Calculated properties

Compound; Case; Functional; Remark; out-of-plane polarization change ΔP_⊥ under a field of 1 MV/cm applied in the softer sense [μC cm⁻²]; Dielectric energy storage density under 1 MV/cm perpendicular to the film for the softer field sign [J/cm³]
SrTiO3-based perovskite alloy with 1 La on the Sr sublattice and 1 Al on the Ti sublattice per 4 formula units; lowest arrangement found, (110) film clamped to the lattice of SrRuO3, space group P1, pseudocubic axes a ≤ b, single domain at 0 K and fixed strain; DFT-PBEsol; "the same calculation in r2SCAN+rVV10 missed its lab check; functionals disagree on how polar it is; for one orientation of the dopants; seems to include a switch that may be irreversible; the cell is polar, so this may be a frozen ferroelectric's response; r2SCAN+rVV10 missed a lab check of how strain shifts anatase's soft mode; omits the quantum motion that keeps real SrTiO3 non-polar"; 17.67; 4.35